Computed values

| formula | space group | functional | result |
|---|---|---|---|
| TcSc | No. 51 | r²SCAN | density 6.92 g/cm3; decomposition energy (negative if stable) 234 meV/atom; E_coh 5.17 eV per atom; total DOS at the Fermi energy 1.21 per eV per atom |
| α-Hf2O9P2 | No. 12 | r²SCAN | density 5.51 g/cm3; decomposition energy (negative if stable) -23 meV/atom; E_coh 6.59 eV per atom |